PbxGe1−xTe (x = 0.629) (Fm-3m), random solid solution / r2SCAN+rVV10 (remark: The cell didn't keep the structure that is given, since the atoms of one kind of site moved 0.13 Å together, so its values are those of a distorted form) / mixing energy: 21.4 meV/atom / interaction parameter: 0.183 eV per shared site / density: 7.39 g/cm³ / volume above Vegard's law: 3.0 %
VxRu1−xO2 (x = 0.75) (Pmma), random solid solution / r2SCAN+U (remark: The cell didn't keep the structure that is given, since the atoms of one kind of site moved 0.13 Å together, so its values are those of a distorted form) / mixing energy: 14.6 meV/atom / interaction parameter: 0.233 eV per shared site / net spin moment: 0.25 μB/atom / density: 5.26 g/cm³ / volume above Vegard's law: 0.3 %
(SbxBi1−x)2Se3 (x = 0.875) (Pnma), random solid solution / r2SCAN+rVV10 / mixing energy: 0.4 meV/atom / interaction parameter: 0.010 eV per shared site / density: 5.98 g/cm³ / volume above Vegard's law: 0.1 %
AlSb1−xAsx (x = 0.255) (F-43m), random solid solution / r2SCAN+rVV10 / mixing energy: 19.9 meV/atom / interaction parameter: 0.210 eV per shared site / density: 4.15 g/cm³ / volume above Vegard's law: -0.2 %
Ga0.5Rh1.5O3 (R-3c), random alloy / DFT (r2SCAN) / mixing energy: 16.5 meV/atom / interaction parameter: 0.219 eV per shared site / density: 7.60 g/cm³ / volume above Vegard's law: 0.3 %
ScxZr1−xN (x = 0.733) (Fm-3m), random solid solution / DFT (r2SCAN) (remark: Its Zr was calculated without spin, though such an ion may have a moment. In our three tests the state with spin was the lower, so these values may be a wrong state's) / mixing energy: -40.7 meV/atom / interaction parameter: -0.417 eV per shared site / density: 5.13 g/cm³ / volume above Vegard's law: -0.1 %
ZnSiAs0.5P1.5 (I-42d), random alloy / DFT (r2SCAN) / mixing energy: 5.1 meV/atom / interaction parameter: 0.055 eV per shared site / density: 3.77 g/cm³ / volume above Vegard's law: -0.1 %
Cu2ZnSi0.667Ge0.333Te4 (I-42m), random solid solution / r2SCAN+rVV10 / mixing energy: 0.3 meV/atom / interaction parameter: 0.011 eV per shared site / density: 5.87 g/cm³ / volume above Vegard's law: 0.0 %
InxAl1−xAs (x = 0.889) (F-43m), random solid solution / r2SCAN+rVV10 / mixing energy: 4.0 meV/atom / interaction parameter: 0.081 eV per shared site / density: 5.44 g/cm³ / volume above Vegard's law: -0.2 %
(HfxZr1−x)2CuSb3 (x = 0.25) (P-4m2), random solid solution / DFT (r2SCAN) / mixing energy: -0.1 meV/atom / interaction parameter: -0.002 eV per shared site / density: 8.22 g/cm³ / volume above Vegard's law: 0.0 %
LaTixCo1−xO3 (x = 0.25) (Pnma), random solid solution / r2SCAN+U / mixing energy: -81.9 meV/atom / interaction parameter: -2.183 eV per shared site / density: 6.65 g/cm³ / volume above Vegard's law: 0.4 %
Ga0.933Mo0.067As (F-43m), random alloy / DFT (r2SCAN) / mixing energy: 27.1 meV/atom / interaction parameter: 0.873 eV per shared site / net spin moment: 0.07 μB/atom / density: 5.32 g/cm³ / volume above Vegard's law: 0.3 %
Sr3VTiO7 (I4/mmm), random solid solution / r2SCAN+U / mixing energy: -3.5 meV/atom / interaction parameter: -0.085 eV per shared site / net spin moment: 0.00 μB/atom / density: 5.13 g/cm³ / volume above Vegard's law: 0.0 %
BaNbxSn1−xO3 (x = 0.5) (Pm-3m), random solid solution / DFT (r2SCAN) / mixing energy: 27.4 meV/atom / interaction parameter: 0.547 eV per shared site / net spin moment: 0.08 μB/atom / density: 6.89 g/cm³ / volume above Vegard's law: 0.6 %
MnxHf1−xCoGe (x = 0.5) (Pnma), random solid solution / DFT (r2SCAN) / mixing energy: 26.4 meV/atom / interaction parameter: 0.316 eV per shared site / net spin moment: 0.84 μB/atom / density: 9.63 g/cm³ / volume above Vegard's law: 1.8 %
ScCo0.75Pt0.25Si (Pnma), random alloy / DFT (r2SCAN) / mixing energy: 7.8 meV/atom / interaction parameter: 0.125 eV per shared site / net spin moment: 0.00 μB/atom / density: 6.10 g/cm³ / volume above Vegard's law: 0.4 %